Calculated properties

With r²SCAN on HSE06 geometries, we obtain for W_Al in wurtzite AlN [P63mc] (charge +2, spin 1/2, about Cs symmetry, nucleus: W with 4 N at 1.90 to 1.96 Å, part of the defect and with the most spin) (remark: transition-metal guests' couplings missed their lab check; the orbital term is left out, and may be large; the isotropic part lacks core polarization; in a test radical the isotropic part was over 25% off the all-electron value) an anisotropic ¹⁸³W hyperfine coupling constant b (A∥ = a + 2b) of 23.4 MHz.

With r²SCAN on HSE06 geometries, we obtain for a nearest-neighbor N_O–W_Hf pair in ordered Hf0.5Zr0.5O2 [Pc] (polar orthorhombic phase, Hf and Zr in alternate (001) planes, charge -1, spin 1, on the O site with 2 Hf and 2 Zr at a mean 2.19 Å, about C1 symmetry, nucleus: W with 1 N at 2.05 Å and 6 O at 2.06 to 2.30 Å, part of the defect and with the most spin) (remark: transition-metal guests' couplings missed their lab check; the orbital term is left out, and may be large; the isotropic part lacks core polarization; in a test radical the isotropic part was over 25% off the all-electron value) an anisotropic ¹⁸³W hyperfine coupling constant b (A∥ = a + 2b) of 7.48 MHz.

Calculations on a nearest-neighbor Al_Hf–W_Hf pair in m-HfO2 (charge -1, spin 1, about C1 symmetry, nucleus: W with 7 O at 2.04 to 2.20 Å, part of the defect and with the most spin) with r²SCAN on HSE06 geometries (remark: transition-metal guests' couplings missed their lab check; the orbital term is left out, and may be large; the isotropic part lacks core polarization; in a test radical the isotropic part was over 25% off the all-electron value) yield an anisotropic ¹⁸³W hyperfine coupling constant b (A∥ = a + 2b) of -8.24 MHz.